Calculated properties

Ba2LaFe3O9 (P-3m1) (+2% uniaxial strain along [11-20]) was studied in LDA, where its mean transverse strain equals -0.485 %.